| Compound | Symmetry | System | Theory | Remark | Result |
|---|---|---|---|---|---|
| β-Si3N4 | P63/m | Ti on Si's site next to a vacancy of N, charge 0, spin 1/2, on the N site with 3 Si at a mean 1.73 Å, about Cs symmetry, nucleus: Si with 4 N at 1.70 to 1.75 Å, 2.96 Å from the atom with the most spin, mean of 2 alike | HSE06 hybrid DFT | the isotropic part lacks core polarization | ²⁹Si HFC A_xx (principal value of smallest magnitude) -13.6 MHz; ²⁹Si hyperfine parameter A_2 (principal values ordered by magnitude) -14.1 MHz; largest-magnitude principal component of A(²⁹Si) -16.5 MHz |
| a-HfO2 with 6.7 F/nm² | - | (dimethylamino)trimethylsilane adsorbed, 1.19 nm² supercell | transition-state theory on r²SCAN+rVV10 | not checked against measurements; one patch of a glass that a learned potential made; the slab has a lower form | Arrhenius parameter E_a of molecular desorption at 250 °C 1.42 eV; log10 of the pre-exponential for desorption of the adsorbed molecule without reaction, in s⁻¹, at 250 °C 19.4; common logarithm of k_des in s⁻¹ for the molecularly adsorbed species leaving intact at 150 °C 2.5; common logarithm of k_des in s⁻¹ for the molecularly adsorbed species leaving intact at 250 °C 5.7; common logarithm of k_des in s⁻¹ for the molecularly adsorbed species leaving intact at 350 °C 7.9; common logarithm of k_des in s⁻¹ for the molecularly adsorbed species leaving intact at 450 °C 9.5 |
| amorphous InGaZnO4 (cooled at 3 K/ps) | - | O atom (bonded to 3 In and 1 Zn; 3.34 Å from the defect) at interstitial H (charge -1; as a hydroxyl; nearest metals Ga at 2.4 Å, Ga at 2.4 Å, In at 2.6 Å, In at 2.7 Å and In at 2.9 Å) | HSE06 on r²SCAN geometries | such values missed their lab check; a learned potential made the glass; metals trap two of the electrons, and in HSE06 such forms are almost never as stable as charge +1 | ¹⁷O NMR quadrupolar coupling parameter C_Q 3.12 MHz |
| gas-phase reaction Ti(NMe2)3(dmp) → Ti(NMe2)3 + dmp | - | dmp: 3-dimethylaminopropyl | PBE0-D3(BJ) | - | Ti-L bond length in the reactant (L = leaving ligand, bound through C) 2.134 Å; Ti-L bond length in the reactant (L = leaving ligand, bound through N) 2.515 Å; total Wiberg-Mayer bond order to the leaving ligand 0.97; atoms-in-molecules (AIM) charge on the leaving ligand in the reactant -0.48 e; electronic dissociation energy to unrelaxed fragments 375 kJ mol⁻¹ |
| Al-doped polar orthorhombic Hf0.5Zr0.5O2 (Pca2₁) with Al on 6.25% of cation sites and charge-compensating vacancies on 1.56% of O sites | - | (001) epitaxial film, biaxial strain of -1%, alloy modelled by one Hf15Zr15Al2O63 SQS, spatially uniform switching via a tetragonal structure | HSE06 on r²SCAN+rVV10 geometries | the tetragonal structure is distorted | calculated band-gap energy (at the transition state) 5.23 eV |
| ordered Sc0.125Al0.875N | Cm, No. 8 | point defect Cr_i, ordered phase of the alloy | DD-RSH-CAM | a lower state may be missing; not converged with the cell's size; less sure for a partly filled d or f shell; this method missed its lab check | (+1/-1) charge transition level above the VBM 4.84 eV; (+1/-1) charge transition level below the CBM 1.18 eV |
| gas-phase dissociation Ta(OMe)⁻ → Ta + OCH3⁻ | - | - | ωB97M-V//ωB97X-D3(BJ) | not checked against measurements; includes a large, rough spin-orbit shift; an atom's spin-orbit lowering may be too small | dissociation energy D_0 3.04 eV |
| scission of SiCl3N(CH3)2* into SiCl2N(CH3)2* and Cl* on the (100) face of the δ phase of Ni2Si terminated by Ni (axes b < a < c) | - | - | RPBE//rev-vdW-DF2 | - | energy barrier for the surface reaction from the adsorbed initial state 0.42 eV; TS energy vs. gas-phase reactant 0.46 eV |
| pristine Ru(0001) | - | reaction HfCp(NMe2)3 → C11H22HfN3* + H* (by C-H scission; HfCp(NMe2)3 = (cyclopentadienyl)tris(dimethylamido)hafnium) at a full inhibitor layer of (dimethylamino)trimethylsilane (bound by SiMe3(NMe2) → SiC5H14N* + ½ H2; 1.9 per nm²), 1.57 nm² supercell | rev-vdW-DF2//r²SCAN+rVV10 | not checked against measurements; an unconfirmed saddle; the inhibitors move aside, over an unknown barrier | apparent activation energy relative to the separated reactants 0.64 eV; activation energy from the adsorbed state 0.72 eV; TS energy on the inhibited surface relative to that on the uninhibited surface, each at its best site 2.98 eV |
| 5-layer stack of MoS2 in AbA BcB AbA BcB CaC stacking | - | stacking sequence read from the bottom up, capital letters denote anions | DFT-LDA | not checked against measurements | lattice constant (fixed at the monolayer value) 3.120 Å; electrostatic potential jump from the vacuum below to the vacuum above -168.1 mV; out-of-plane 2D polarization (positive upward) -1.488 pC/m |
| layered hexagonal AlN co-doped with 16.7 cat% Mg and 16.7 cat% Hf, held flat | - | fully relaxed, single Al32Mg8Hf8N48 SQS | r²SCAN+rVV10 | - | mean q_B(Al) 2.51 e; mean q_B(Mg) 1.71 e; mean q_B(Hf) 2.34 e; mean q_B(N) -2.35 e |
| gas-phase reaction SnH3Br → SnH3 + Br | - | - | a collision-limit estimate on PBE0-D3(BJ) | not checked against measurements | log10(k∞,max/s⁻¹) at 200 °C -20.2; log10(k∞,max/s⁻¹) at 300 °C -13.8; log10(k∞,max/s⁻¹) at 400 °C -9.4 |